## hydroxylated α-cristobalite SiO$_2$(101) (single silanols, 4.9 OH/nm²), reaction O-SiH(NMe2)2* + H2O → O-Si(NMe2)2(OH)* + H2 (co-reactant's ligand exchange; following O-H* + SiH(NMe2)3 → O-SiH(NMe2)2* + HNMe2; the grafted Si is bonded to one O of the surface), simulation cell of area 1.63 nm²
transition-state theory on RPBE//r2SCAN+rVV10 results
remark: r2SCAN+rVV10 missed its lab check on barriers; a higher saddle may lie on the way
lg(k/s⁻¹) for passage over the barrier from the adsorbed state at 300 °C: -3.2
lg(k/s⁻¹) for passage over the barrier from the adsorbed state at 400 °C: -0.9

## β-Si3N4(0001) with 6.0 NH2 and 6.0 NH per nm², etch step (*N)2(*NH)Si(OH) + H2O(g) + H2O(g) → (*N)(*NH)Si(OH)2 + *NH + H2O(g) (H2O breaking the Si-N back bond (to *N), with a second H2O as the proton's relay), 1.50 nm² cell
transition-state theory on RPBE//r2SCAN+rVV10 results
remark: r2SCAN+rVV10 missed its lab check on barriers; a lower path may exist
log10 of the rate constant in s⁻¹ for passage from the adsorbed state through the TS at 25 °C: -29.4
log10 of the rate constant in s⁻¹ for passage from the adsorbed state through the TS at 250 °C: -11.8
log10 of the rate constant in s⁻¹ for passage from the adsorbed state through the TS at 600 °C: -2.5

## otherwise H-passivated Ge(110) surface, reaction GeH3* + H* → GeH2* + H2(g) (elimination from an adsorbed fragment; the group's H leaves with the other site's H) at two bonded surface atoms (Ge-GeH3 and Ge-H), surface supercell of 1.36 nm²
transition-state theory on r2SCAN+rVV10 results
remark: not checked against measurements
log k (base 10, s⁻¹), 300 °C: -3.5
log k (base 10, s⁻¹), 400 °C: -1.0
log k (base 10, s⁻¹), 500 °C: 0.8

## otherwise hydrogen-terminated Si(110) surface, reaction GeCl3* + H* → GeCl2* + HCl(g) (elimination from an adsorbed fragment; the group's Cl leaves with the other site's H) at two bonded surface atoms (Si-GeCl3 and Si-H), simulation cell of area 1.25 nm²
transition-state theory on r2SCAN+rVV10 results
remark: not checked against measurements; the saddle may be that of another motion
log10 of the first-order rate constant for barrier crossing in 1/s at 400 °C: -4.0
log10 of the first-order rate constant for barrier crossing in 1/s at 600 °C: 0.2
log10 of the first-order rate constant for barrier crossing in 1/s at 800 °C: 2.9
log10 of the first-order rate constant for barrier crossing in 1/s at 1000 °C: 4.7